{"formula": "monoclinic HfO2", "sg": "P21/c", "case": "interstitial H next to interstitial H, net spin 0 μB at charge 0 and 1 μB at charge -1", "xc": "HISS", "remark": "one charge is never the lowest (negative U); such values missed their lab check", "relaxation energy in charge state 0, from the equilibrium geometry of charge state -1 [eV]": 1.71}
{"formula": "monoclinic Ga2O3", "case": "Tc on Ga's site, on the Ga site with 4 O neighbours at a mean 1.84 Å, net spin 1 μB at charge +3 and 2 μB at charge +2, in a metastable form at charge +2", "xc": "HISS", "remark": "such values missed their lab check", "relaxation energy in charge state +3, from the equilibrium geometry of charge state +2 [eV]": 1.19, "mean number of phonons emitted (Huang–Rhys factor) on relaxing in charge state +3 from the charge +2 geometry": 26, "effective vibrational energy ħΩ of the charge +3 state along the +3/+2 configuration coordinate [meV]": 40, "relaxation energy in charge state +2, from the equilibrium geometry of charge state +3 [eV]": 1.25, "mean number of phonons emitted (Huang–Rhys factor) on relaxing in charge state +2 from the charge +3 geometry": 27, "effective vibrational energy ħΩ of the charge +2 state along the +3/+2 configuration coordinate [meV]": 41}
{"formula": "IGZO (InGaZnO4)", "sg": "P2/m, monoclinic", "case": "point defect V_In, with its cations ordered, on the In site with 6 O neighbours at a mean 2.19 Å, net spin 1 μB at charge -2 and 0 μB at charge -3", "xc": "HSE06 hybrid DFT", "remark": "such values missed their lab check", "relaxation energy in charge state -2, from the equilibrium geometry of charge state -3 [eV]": 0.90, "mean number of phonons emitted (Huang–Rhys factor) on relaxing in charge state -2 from the charge -3 geometry": 27, "effective vibrational energy ħΩ of the charge -2 state along the -2/-3 configuration coordinate [meV]": 27, "relaxation energy in charge state -3, from the equilibrium geometry of charge state -2 [eV]": 1.22, "mean number of phonons emitted (Huang–Rhys factor) on relaxing in charge state -3 from the charge -2 geometry": 33, "effective vibrational energy ħΩ of the charge -3 state along the -2/-3 configuration coordinate [meV]": 33}
{"formula": "silicon (Si)", "case": "Ga_Si-Pt_Si pair, net spin 1 μB at charge 0 and 0 μB at charge -1", "xc": "HISS", "remark": "the spin is unsure; such values missed their lab check", "relaxation energy in charge state 0, from the equilibrium geometry of charge state -1 [eV]": 0.20, "mean number of phonons emitted (Huang–Rhys factor) on relaxing in charge state 0 from the charge -1 geometry": 15, "effective vibrational energy ħΩ of the charge 0 state along the 0/-1 configuration coordinate [meV]": 14, "relaxation energy in charge state -1, from the equilibrium geometry of charge state 0 [eV]": 0.20, "mean number of phonons emitted (Huang–Rhys factor) on relaxing in charge state -1 from the charge 0 geometry": 15, "effective vibrational energy ħΩ of the charge -1 state along the 0/-1 configuration coordinate [meV]": 14}
{"formula": "4H-silicon carbide", "sg": "P6_3mc, hexagonal", "case": "point defect Nb_Si, on the quasi-cubic site of Si, net spin 0 μB at charge +1 and 1 μB at charge 0", "xc": "HSE06 hybrid DFT", "remark": "such values missed their lab check", "relaxation energy in charge state +1, from the equilibrium geometry of charge state 0 [eV]": 0.37, "mean number of phonons emitted (Huang–Rhys factor) on relaxing in charge state +1 from the charge 0 geometry": 7.1, "effective vibrational energy ħΩ of the charge +1 state along the +1/0 configuration coordinate [meV]": 45, "relaxation energy in charge state 0, from the equilibrium geometry of charge state +1 [eV]": 0.34, "mean number of phonons emitted (Huang–Rhys factor) on relaxing in charge state 0 from the charge +1 geometry": 6.8, "effective vibrational energy ħΩ of the charge 0 state along the +1/0 configuration coordinate [meV]": 42}
{"formula": "α-alumina", "sg": "R-3c, rhombohedral", "case": "point defect Cr_Al, net spin 1 μB at charge +2 and 2 μB at charge +1", "xc": "r2SCAN meta-GGA", "remark": "from an extrapolated curve; such values missed their lab check", "relaxation energy in charge state +2, from the equilibrium geometry of charge state +1 [eV]": 0.83, "mean number of phonons emitted (Huang–Rhys factor) on relaxing in charge state +2 from the charge +1 geometry": 11}
{"formula": "gallium nitride (GaN)", "case": "Cd_Ga-V_N pair, net spin 1 μB at charge +1 and 0 μB at charge 0", "xc": "DD-r2SCAN", "remark": "one charge is never the lowest (negative U); such values missed their lab check", "relaxation energy in charge state +1, from the equilibrium geometry of charge state 0 [eV]": 0.73, "mean number of phonons emitted (Huang–Rhys factor) on relaxing in charge state +1 from the charge 0 geometry": 32, "effective vibrational energy ħΩ of the charge +1 state along the +1/0 configuration coordinate [meV]": 19, "relaxation energy in charge state 0, from the equilibrium geometry of charge state +1 [eV]": 0.88, "mean number of phonons emitted (Huang–Rhys factor) on relaxing in charge state 0 from the charge +1 geometry": 33, "effective vibrational energy ħΩ of the charge 0 state along the +1/0 configuration coordinate [meV]": 24}
{"formula": "aluminum nitride (AlN)", "case": "point defect Ca_Al, net spin 1 μB at charge 0 and 0 μB at charge -1", "xc": "r2SCAN meta-GGA", "remark": "such values missed their lab check", "relaxation energy in charge state 0, from the equilibrium geometry of charge state -1 [eV]": 0.40, "mean number of phonons emitted (Huang–Rhys factor) on relaxing in charge state 0 from the charge -1 geometry": 6.9, "effective vibrational energy ħΩ of the charge 0 state along the 0/-1 configuration coordinate [meV]": 38, "relaxation energy in charge state -1, from the equilibrium geometry of charge state 0 [eV]": 0.66, "mean number of phonons emitted (Huang–Rhys factor) on relaxing in charge state -1 from the charge 0 geometry": 11, "effective vibrational energy ħΩ of the charge -1 state along the 0/-1 configuration coordinate [meV]": 47}
{"formula": "β-Si3N4", "sg": "P63/m", "case": "interstitial Ag, net spin 1 μB at charge -2 and 0 μB at charge -3", "xc": "HISS", "remark": "one charge is never the lowest (negative U); such values missed their lab check", "relaxation energy in charge state -2, from the equilibrium geometry of charge state -3 [eV]": 0.82, "mean number of phonons emitted (Huang–Rhys factor) on relaxing in charge state -2 from the charge -3 geometry": 12, "effective vibrational energy ħΩ of the charge -2 state along the -2/-3 configuration coordinate [meV]": 56, "relaxation energy in charge state -3, from the equilibrium geometry of charge state -2 [eV]": 0.82, "mean number of phonons emitted (Huang–Rhys factor) on relaxing in charge state -3 from the charge -2 geometry": 12, "effective vibrational energy ħΩ of the charge -3 state along the -2/-3 configuration coordinate [meV]": 59}
{"formula": "bixbyite In2O3", "sg": "Ia-3", "case": "S on O's site, net spin 1 μB at charge +1 and 0 μB at charge 0", "xc": "DD-r2SCAN", "remark": "one charge is never the lowest (negative U); such values missed their lab check", "relaxation energy in charge state +1, from the equilibrium geometry of charge state 0 [eV]": 0.92, "mean number of phonons emitted (Huang–Rhys factor) on relaxing in charge state +1 from the charge 0 geometry": 31, "effective vibrational energy ħΩ of the charge +1 state along the +1/0 configuration coordinate [meV]": 25, "relaxation energy in charge state 0, from the equilibrium geometry of charge state +1 [eV]": 1.43, "mean number of phonons emitted (Huang–Rhys factor) on relaxing in charge state 0 from the charge +1 geometry": 43, "effective vibrational energy ħΩ of the charge 0 state along the +1/0 configuration coordinate [meV]": 30}
{"formula": "alpha-quartz silica", "case": "point defect V_Si, net spin 0 μB at charge 0 and 1 μB at charge -1, in a metastable form at charge 0", "xc": "HISS", "remark": "may be a broken-symmetry spin state; one charge is never the lowest (negative U); such values missed their lab check", "relaxation energy in charge state 0, from the equilibrium geometry of charge state -1 [eV]": 2.22, "relaxation energy in charge state -1, from the equilibrium geometry of charge state 0 [eV]": 1.72}
{"formula": "germanium (Ge)", "case": "point defect Pt_Ge, net spin 0 μB at charge 0 and 1 μB at charge -1", "xc": "HSE06 hybrid DFT", "remark": "the spin is unsure; such values missed their lab check", "relaxation energy in charge state 0, from the equilibrium geometry of charge state -1 [eV]": 0.15, "mean number of phonons emitted (Huang–Rhys factor) on relaxing in charge state 0 from the charge -1 geometry": 17, "effective vibrational energy ħΩ of the charge 0 state along the 0/-1 configuration coordinate [meV]": 9, "relaxation energy in charge state -1, from the equilibrium geometry of charge state 0 [eV]": 0.11, "mean number of phonons emitted (Huang–Rhys factor) on relaxing in charge state -1 from the charge 0 geometry": 15, "effective vibrational energy ħΩ of the charge -1 state along the 0/-1 configuration coordinate [meV]": 7}